Computed values

Formula	System	Functional	Remark	Vertical trap level E_T − E_V(Si) for charge -1 → 0 [eV]	Ionic relaxation energy in charge state 0 after a vertical transition from charge state -1 [eV]	Total mass-weighted displacement, 0/-1 [amu^½ Å]
oxygen interstitial (O_i) in the vicinity of the Si(001)–SiO2 interface (structural model 3)	0.1 Å from interface 1 into the Si, q = 0: bonded to 2 Si, q = -2: bonded to 2 Si	hybrid DFT (HSE06)	one site in one model; one charge is only metastable; its rebonding leaves an atom further out short of a bond; this method missed its lab check; includes rebonding	0.16	3.68	12.2